Simulation summary

Compound, Symmetry, Theory, Result
NaRe₂O₂Cl₆, "Immm, #71", r²SCAN+rVV10, mean Na Bader volume 9.6 Å³; mean Re Bader volume 11.6 Å³; mean O Bader volume 11.9 Å³; mean Cl Bader volume 26.8 Å³
Ni₂PdSe₄, "Fd-3m, #227", r2SCAN meta-GGA, "L* (CIELAB colour) 79; a* 3; b* 6; CIE 1976 a,b chroma 7"
Cu₂ZnF₈, "P4/mcc, #124", r²SCAN+SOC, spin splitting ΔEVB 0.00 meV; valence-band linear Rashba/Dresselhaus spin-splitting coefficient 0.00 eV Å; conduction-band spin splitting Δc 0.00 meV; conduction-band spin-splitting coefficient α 0.00 eV Å
HfRuPtAl, "I-4m2, #119", r2SCAN meta-GGA, reflectivity at 450 nm 44 %; reflectivity at 550 nm 47 %; reflectivity at 633 nm 52 %; reflectivity at 650 nm 53 %
Cs₂H₂As₂O₇, "C2/c, #15", r2SCAN meta-GGA, principal EFG component Vzz at the Cs site 4.49 ×10²¹ V/m²; EFG asymmetry parameter η at the Cs site 0.12; Cs quadrupolar coupling constant CQ (absolute value) 0.372 MHz; position of the highest-frequency peak in the cesium NQR spectrum 0.080 MHz; principal EFG component Vzz at the H site 2.12 ×10²¹ V/m²; EFG asymmetry parameter η at the H site 0.20
Cs₅As₂Br₂, "Cmce, #64", r²SCAN+rVV10, effective electron mass in the b direction 1.5 m_e; c-axis electron effective mass 1.5 m_e
Ag₂Au₅Al₂, "C2/m, #12", r2SCAN meta-GGA, ρλ along the worst axis 16.9 ×10⁻¹⁶ Ω m²
MnPt3Te8, R-3m, r²SCAN+rVV10, Mn 3d orbital occupancy per atom 5.5; occupied Mn 3d band centre relative to EF -3.43 eV; Pt 5d orbital occupancy per atom 8.8; occupied Pt 5d band centre relative to EF -4.27 eV; Te 5s orbital occupancy per atom 1.9; occupied Te 5s band centre relative to EF -11.66 eV
MgGa₄Al, "P6/mmm, #191", r2SCAN meta-GGA, dNN(Ga–Ga) 2.63 Å; distance between the nearest magnesium and aluminum atoms 2.93 Å
Tl2Sn2Se3, C2/m, HSE06 hybrid DFT, calculated minimum direct band gap 0.62 eV; calculated band gap including spin-orbit coupling 0.08 eV; calculated lowest direct bandgap including spin-orbit interaction 0.51 eV
Ca2AgZnF8, P-1, r2SCAN meta-GGA, average Bader charge of Ag 1.27 e; average Bader charge of Ca 1.70 e; average Bader charge of Zn 1.52 e; average Bader charge of F -0.77 e
Zr₄RhCu₃, "R-3m, #166", r2SCAN meta-GGA, principal EFG component Vzz at the Rh site 0.60 ×10²¹ V/m²; EFG asymmetry parameter η at the Rh site 0.00
Co₃Ga, "Pmmn, #59", r2SCAN meta-GGA, Ga magnetic moment -0.06 μ_B
CaMgAgGe₂, "I-4m2, #119", r2SCAN meta-GGA, "ħω_p (intraband, unscreened) 4.47 eV; minimum Drude plasma frequency over polarization directions 3.98 eV; ħω of the lowest plasmon 13.96 eV; fraction of incident sunlight absorbed by an opaque specimen 52 %; fraction of daylight transmitted by a 10-nm-thick film 29 %; width of the photon-energy range with hyperbolic dispersion 0.23 eV"
C₁₃H₉CoN₅O₅, "C2/c, #15", r²SCAN+rVV10, energy above the hull (EAH) 321 meV per atom; E_coh 5.18 eV per atom; ρ_calc 2.01 g cm⁻³
ZrNiAl, P-62m, r2SCAN meta-GGA, density of states at the Fermi level 0.34 per eV per atom